Crystal & Case & Method & Remark & Smallest-magnitude principal value of the ²⁷Al hyperfine tensor [MHz] & Principal ²⁷Al hyperfine coupling of second-largest magnitude [MHz] & Largest-magnitude principal value of the ²⁷Al hyperfine tensor [MHz] \\
\hline
2H-AlN & germanium replacing nitrogen, charge +2, spin 3/2, about C3v symmetry, nucleus: Al with 4 N at 1.85 to 1.94 Å and 1 Al at 2.61 Å, 4.63 Å from the atom with the most spin, mean of 3 alike & HSE06 hybrid DFT & the isotropic part lacks core polarization & 2.92 & 3.09 & 5.30 \\